rev-vdW-DF2//r2SCAN+rVV10 gives Si2H6 adsorbed on bare amorphous InGaZnO4 (coverage 0.86 per nm², reacted: split into SiOH3 (with O from the surface, unbound) and SiH3 (on O), 1 Si-Si bond opened) (remark: not checked against measurements; one small patch, and a learned potential made the glass; other products may be lower) a ΔE_ads, reactive, from the gas phase (exothermic < 0) of -2.54 eV.
ωB97M-V//r2SCAN+rVV10 predicts that MoO2Cl2 adsorbed on a full inhibitor layer of CF3COOH (bound by CF3COOH + NH2* → C2O2F3* + NH3; 3.4 per nm²), less one molecule per cell, on a-Si3N4 slab terminated by NH2 (4.3 nm⁻²) and NH (4.3 nm⁻²) (supercell area of 1.16 nm²) (remark: not checked against measurements; one patch of a glass that a learned potential made; the slab has a lower form) has a molecular adsorption energy (negative if bound) of -0.97 eV.
scalar-relativistic PBE0 predicts that an isolated neutral Ti–Ru atom pair (lowest state found, head-on (180° c.m. scattering), c.m. energies) (remark: not checked against measurements) has a classical turning point at 1 eV of 1.477 Å, a classical turning point at 3 eV of 1.436 Å, a classical turning point at 10 eV of 1.341 Å, a classical turning point at 30 eV of 1.198 Å, a classical turning point at 100 eV of 0.993 Å and a classical turning point at 300 eV of 0.796 Å.
scalar-relativistic LDA gives an isolated neutral Be–Ta atom pair (ΔE = E_pair − ΣE_atom, lowest electronic state identified) (remark: not checked against measurements) a potential energy of interaction with the atoms 0.15 Å apart of 8658.6 eV, a potential energy of interaction with the atoms 0.2 Å apart of 4773.4 eV, a potential energy of interaction with the atoms 0.25 Å apart of 2890.9 eV, a potential energy of interaction with the atoms 0.3 Å apart of 1881.7 eV, a potential energy of interaction with the atoms 0.35 Å apart of 1280.7 eV and a potential energy of interaction with the atoms 0.4 Å apart of 894.5 eV.
HSE06 predicts that an O vacancy in amorphous In-Ga oxide (In:Ga = 1:2) (180-atom sample no. 8, Fermi level at the conduction band minimum, against ½O2) (remark: a learned potential made the glass; not checked against measurements; corrected for the glass's own relaxation; a lower path may be missing) has a ΔE_f(min) + ΔE_m(long-range) for charge state +2 of 4.11 eV.
RPBE gives C in an interstitial site at the NiAl(110)–Ru(0001) coincidence boundary (1 solute per 0.93 nm², 8:15 surface unit cell match, twist angle 30°, Ru strain -0.2% and -2.2%) (remark: the same calculation in r2SCAN missed its lab check; an idealized interface, with no sites tried inside the Ru; the conductor would break within itself first) a solute-induced change in the work of separation per solute atom in the Rice-Wang model, solute on the Ru side after fracture (negative = embrittling) of -0.51 eV.
r2SCAN gives D019 Al3Y(0001) with one adsorbed O atom per cell (surface cell area 137 Å²) (remark: not checked against measurements; includes a change of the whole surface's reconstruction) a k∥-conserving fraction of electron reflection of 0.58 and a share of reflected electrons that change band of 0.34.
binary-encounter-Bethe (BEB) theory on Hartree-Fock orbitals with an ωB97M-V threshold gives gaseous SiPhF2 (name: difluoro(phenyl)silicon) (remark: not checked against measurements) a σ_max (total electron-impact ionization) of 16.0 Å² and an electron impact energy at maximum σ_ion of 82 eV.
r2SCAN+rVV10 on rescaled r2SCAN geometries predicts that interstitial C in Al3Sc (Pm-3m) (most stable site, C next to 4 Al and 2 Sc, C taken from CH4 with release of H2) (remark: not checked against measurements) has an energy of solution ΔE_sol (ZPE not included) of 2.18 eV and a solution energy including r2SCAN zero-point energy of 1.63 eV.
G0W0@r2SCAN + r2SCAN+rVV10 relaxation energies gives a substitutional C impurity at the Al site in AlIn3As4 (P-43m) (ordered phase of the alloy) (remark: spin-orbit coupling matters here, and is left out; not converged with the cell's size; not checked against measurements) an ε(0/+) − E_v of 1.15 eV.
LAK + Boltzmann transport predicts that Nb-terminated A15 Nb3Al(110) with a flat, clean surface (cut with its top layer 0.92 Å above the next (Al) layer, primitive surface cell) (remark: the same calculation in r2SCAN missed its lab check on pure metals) has a surface diffuseness 1 − p (0 = fully specular) of 0.575, a direction-averaged (ρ − ρ_bulk)·d per surface of a thick film of 8.19 μΩ cm nm, a thickness-normalized surface resistivity contribution, Δρ·t per surface, thick film, [001] current direction of 5.95 μΩ cm nm, a thickness-normalized surface resistivity contribution, Δρ·t per surface, thick film, [1-10] current direction of 10.43 μΩ cm nm, a drift-momentum loss fraction 1 − p on electron scattering, as calculated before relaxation (specular = 0) of 0.577 and a (ρ − ρ_bulk)·d per surface of a thick film in the fully diffuse limit of 14.24 μΩ cm nm.
r2SCAN predicts that polar orthorhombic (Pca21) Hf0.5Zr0.5O2 with Mg on 3.12% of the cation sites and compensating vacancies on 1.56% of the O sites ((001) film at -1% biaxial strain, one quasi-random Zr16Hf15MgO63 cell, single domain, axis 1 the long one and 3 along the polarization as counted from fluorite) (remark: not checked against measurements) has a second-order elastic constant C11 of 395 GPa, a second-order elastic constant C22 of 397 GPa, a second-order elastic constant C33 of 407 GPa, a second-order elastic constant C23 of 138 GPa, a second-order elastic constant C13 of 120 GPa and a second-order elastic constant C12 of 163 GPa.
rev-vdW-DF2 gives SiN(C(CH3)(NCH(CH3)2))(CH(CH3)2) adsorbed on the mixed Co/Si termination of CoSi2(110) an adsorbate net charge from Bader charge analysis of 0.15 e, a work-function difference between the surface with and without the adsorbate, one adsorbate per 1.62 nm² of -1.19 eV and a highest harmonic wavenumber of the adsorbate of 3161 cm-1.
scalar-relativistic Hartree-Fock predicts that an isolated neutral Ag–Te atom pair (lowest state found, head-on (180° c.m. scattering), c.m. energies) (remark: not checked against measurements) has a classical turning point at 1 eV of 2.142 Å, a classical turning point at 3 eV of 1.999 Å, a classical turning point at 10 eV of 1.766 Å, a classical turning point at 30 eV of 1.515 Å, a classical turning point at 100 eV of 1.236 Å and a classical turning point at 300 eV of 0.989 Å.
r2SCAN with HSE06 band edges predicts that a substitutional Mn impurity at the Si site in 4H-silicon carbide (P63mc) (at the 2a Wyckoff position with 4 C nearest neighbours, average distance 1.88 Å) (remark: this method missed its lab check on levels) has an E_ZPL (electron capture, initial charge +1) of 1.68 eV, a lattice reorganization energy λ (e⁻ capture, initial q = +1) of 0.40 eV, an average vibrational quantum for electron capture by a centre of charge +1 of 86 meV, a lower bound on the HR factor for electron capture at charge +1 of 4.6, a classical NMP barrier (e⁻ capture, initial charge state +1) of 1.02 eV and an emission FWHM at 300 K for electron capture in charge state +1 of 0.45 eV.
r2SCAN+rVV10 predicts that the etch step F2(g) → F (on a further Si) + F (on its neighbour Si and the site's own Ge), with the surface's Si-Ge (the named bond) parted (the first reaction of F2 near the Ge-Si back bond of (*Si)2(*SiF)GeF; Ge in place of the reacting Si atom) on Si(100)-(2×1), with one F on each dimer atom (1.18 nm² cell) has a ΔZPE of activation from the adsorbed state of -0.02 eV, a change in zero-point energy from the separated reactants to the transition state of 0.00 eV, a zero-point energy correction to the pre-reaction adsorption energy of 0.02 eV and a zero-point vibrational energy correction to the reaction energy, separated reactants to product of 0.05 eV.
B2GP-PLYP-D3(BJ)//ωB97X-D3(BJ) predicts that the gas-phase dissociative electron attachment e⁻ + MgCl(SMe) → Mg(SMe)⁻ + Cl (remark: not checked against measurements) has a thermochemical threshold at 0 K of 3.39 eV.
r2SCAN on r2SCAN+rVV10 geometries predicts that a surface Hf atom (bonded to 6 O, and to N of the adsorbate; 1.9 Å below the adsorbate-free surface's top heavy atom) beside intact adsorbed aniline on hydroxylated monoclinic HfO2(-111), with 2.3 terminal OH and 2.3 bridging OH per nm² (coverage 0.76 per nm²) has a Hf Bader charge (ground state) of 2.63 e and a Bader charge on core-ionised Hf, counting the hole's positive charge of 2.77 e.
optB88-vdW//rev-vdW-DF2 gives SiH3N(CH3)2* -> SiH2N(CH3)2* + H* on δ-Ni2Si(100) with Ni termination, in the b < a < c setting (remark: the same calculation in rev-vdW-DF2 missed its lab check; it probably has a faster way to split) an E_TS − E_IS, with the adsorbed reactant as initial state of 0.18 eV and an E_TS relative to the gas-phase reactant of -1.98 eV.
PBE0-D3(BJ) predicts that the gas-phase reaction B(nBu)Cl2 → BCl2 + nBu has a r(B-C), leaving ligand, reactant geometry of 1.556 Å, a Wiberg-Mayer bond order to the leaving group (total) of 1.02, a relaxed bond force constant k_relaxed for the bond that dissociates of 380 N/m, a Σq_Bader over the atoms of the leaving ligand, reactant state of -0.60 e and a vertical electronic dissociation energy (unrelaxed fragments) of 478 kJ/mol.
HSE06 on r2SCAN geometries gives an O atom (neighbours Ga at 1.96 Å (which has 5 O), In at 2.18 Å (6 O), Zn at 2.29 Å (5 O); H at 0.990 Å; 0.99 Å from the defect) at an O vacancy holding two H (charge +1; as one H on metal and a hydroxyl; the missing O was bonded to 2 Ga and 2 Zn; nearest metals Zn at 1.7 Å, Ga at 1.9 Å, Ga at 2.3 Å, Zn at 2.5 Å and Ga at 3.4 Å) in amorphous mixed oxide of indium, gallium and zinc in the atomic proportions 1:3:2 (remark: not checked against measurements; a learned potential made the glass; it may ionize in a larger cell; this form is never the stable one in HSE06) an A_iso(¹⁷O) of -66.9 MHz, a ¹⁷O hyperfine principal value (smallest in magnitude) of -52.5 MHz, a ¹⁷O hyperfine coupling A_yy (intermediate-magnitude principal value) of -52.9 MHz and a principal ¹⁷O hyperfine coupling constant of largest magnitude of -95.2 MHz.
ωB97X-D3(BJ) predicts that gaseous Cu(OH)⁻ (doublet, anion of: hydroxocopper) has a Cu–O interatomic distance of 1.879 Å.
ωB97M-V//ωB97X-D3(BJ) predicts that the gas-phase dissociation IrCp(C2Me2)⁻ → IrCp⁻ + MeC≡CMe (C2Me2: 2-butyne) (remark: not checked against measurements) has a fragmentation energy at 0 K of 3.16 eV.
HSE06 on r2SCAN+rVV10 geometries predicts that a proton bound to O at the 180° domain wall on (010) in polar orthorhombic (Pca21) Hf0.5Zr0.5O2 (with the tetragonal pattern kept and the polar layers in register, cations ordered in planes that alternate along c, charge +1, defect at (0.25, 0.75, 0.25) of the non-polar parent's cell, 3-fold O site, one defect per 53 Å² of wall) (remark: not checked against measurements; the proton changes its anion as the wall passes; uncorrected for its images' field, which can attract the wall) has an unsigned energy difference of the defect between the two domains of 0.013 eV.